Calculated properties

orthorhombic ThCoC$_{2}$ (Amm2)
functional: r2SCAN meta-GGA
plasma frequency anisotropy ω$_{p}$,mid/ω$_{p}$,max along the principal axes: 0.87
solar absorptance of a flat surface: 55 %
daylight transmittance at a film thickness of 200 nm: 0.00 %
localized surface plasmon resonance quality factor −ε$_{1}$/ε$_{2}$ at 555 nm: 0.00
power reflection coefficient at 555 nm: 45 %
reflectance contrast between polarisations at 555 nm: 11 points

tetragonal Dy$_{2}$Ni$_{2}$In (P4/mbm)
functional: r²SCAN+rVV10
plasma frequency anisotropy ω$_{p}$,mid/ω$_{p}$,max along the principal axes: 0.80
solar absorptance of a flat surface: 38 %
daylight transmittance at a film thickness of 200 nm: 0.00 %
localized surface plasmon resonance quality factor −ε$_{1}$/ε$_{2}$ at 555 nm: 0.25
power reflection coefficient at 555 nm: 56 %
reflectance contrast between polarisations at 555 nm: 2 points

orthorhombic Ta$_{3}$WB$_{4}$ (Amm2)
functional: r2SCAN meta-GGA
plasma frequency anisotropy ω$_{p}$,mid/ω$_{p}$,max along the principal axes: 0.92
solar absorptance of a flat surface: 41 %
daylight transmittance at a film thickness of 200 nm: 0.00 %
localized surface plasmon resonance quality factor −ε$_{1}$/ε$_{2}$ at 555 nm: 0.05
power reflection coefficient at 555 nm: 55 %
reflectance contrast between polarisations at 555 nm: 7 points

orthorhombic Mg$_{2}$Pd$_{5}$Sn (Pbam)
functional: r2SCAN meta-GGA
plasma frequency anisotropy ω$_{p}$,mid/ω$_{p}$,max along the principal axes: 0.98
solar absorptance of a flat surface: 35 %
daylight transmittance at a film thickness of 10 nm: 25 %
localized surface plasmon resonance quality factor −ε$_{1}$/ε$_{2}$ at 633 nm: 0.62
power reflection coefficient at 633 nm: 67 %
reflectance contrast between polarisations at 633 nm: 6 points

rhombohedral Nb$_{3}$Mo$_{3}$AlSn (R3)
functional: r²SCAN+rVV10
plasma frequency anisotropy ω$_{p}$,mid/ω$_{p}$,max along the principal axes: 0.91
solar absorptance of a flat surface: 39 %
daylight transmittance at a film thickness of 10 nm: 16 %
localized surface plasmon resonance quality factor −ε$_{1}$/ε$_{2}$ at 633 nm: 0.00
power reflection coefficient at 633 nm: 56 %
reflectance contrast between polarisations at 633 nm: 1 points

trigonal HfTa$_{3}$C$_{2}$ (P$\bar{3}$m1)
functional: r2SCAN meta-GGA
plasma frequency anisotropy ω$_{p}$,mid/ω$_{p}$,max along the principal axes: 1
solar absorptance of a flat surface: 45 %
daylight transmittance at a film thickness of 10 nm: 28 %
localized surface plasmon resonance quality factor −ε$_{1}$/ε$_{2}$ at 633 nm: 0.00
power reflection coefficient at 633 nm: 52 %
reflectance contrast between polarisations at 633 nm: 4 points

rhombohedral Ni$_{9}$SiSb$_{2}$ (R$\bar{3}$m)
functional: r2SCAN meta-GGA
plasma frequency anisotropy ω$_{p}$,mid/ω$_{p}$,max along the principal axes: 0.72
solar absorptance of a flat surface: 39 %
daylight transmittance at a film thickness of 10 nm: 27.7 %
localized surface plasmon resonance quality factor −ε$_{1}$/ε$_{2}$ at 555 nm: 0.41
power reflection coefficient at 555 nm: 58 %
reflectance contrast between polarisations at 555 nm: 3 points

orthorhombic LaNi$_{2}$Si (Cmcm)
functional: r2SCAN meta-GGA
plasma frequency anisotropy ω$_{p}$,mid/ω$_{p}$,max along the principal axes: 0.91
solar absorptance of a flat surface: 42 %
daylight transmittance at a film thickness of 10 nm: 26 %
localized surface plasmon resonance quality factor −ε$_{1}$/ε$_{2}$ at 633 nm: 0.06
power reflection coefficient at 633 nm: 54 %
reflectance contrast between polarisations at 633 nm: 10 points

orthorhombic TiFe$_{6}$Al$_{6}$ (Immm)
functional: r2SCAN meta-GGA
plasma frequency anisotropy ω$_{p}$,mid/ω$_{p}$,max along the principal axes: 0.55
solar absorptance of a flat surface: 42 %
daylight transmittance at a film thickness of 10 nm: 24 %
localized surface plasmon resonance quality factor −ε$_{1}$/ε$_{2}$ at 800 nm: 0.012
power reflection coefficient at 800 nm: 60 %
reflectance contrast between polarisations at 800 nm: 4 points

monoclinic Pd$_{6}$Ag$_{3}$Sb (C2/m)
functional: r2SCAN meta-GGA
plasma frequency anisotropy ω$_{p}$,mid/ω$_{p}$,max along the principal axes: 0.81
solar absorptance of a flat surface: 35 %
daylight transmittance at a film thickness of 10 nm: 26 %
localized surface plasmon resonance quality factor −ε$_{1}$/ε$_{2}$ at 633 nm: 0.45
power reflection coefficient at 633 nm: 63 %
reflectance contrast between polarisations at 633 nm: 2 points

ScCu2Si2 (I4/mmm)
functional: r2SCAN meta-GGA
plasma frequency anisotropy ω$_{p}$,mid/ω$_{p}$,max along the principal axes: 1
solar absorptance of a flat surface: 45 %
daylight transmittance at a film thickness of 10 nm: 24 %
localized surface plasmon resonance quality factor −ε$_{1}$/ε$_{2}$ at 633 nm: 0.00
power reflection coefficient at 633 nm: 54 %
reflectance contrast between polarisations at 633 nm: 5 points

PbLa3O2 (I4/mmm)
functional: r2SCAN meta-GGA
plasma frequency anisotropy ω$_{p}$,mid/ω$_{p}$,max along the principal axes: 1
solar absorptance of a flat surface: 57 %
daylight transmittance at a film thickness of 200 nm: 0.00 %
localized surface plasmon resonance quality factor −ε$_{1}$/ε$_{2}$ at 555 nm: 0.00
power reflection coefficient at 555 nm: 44 %
reflectance contrast between polarisations at 555 nm: 2 points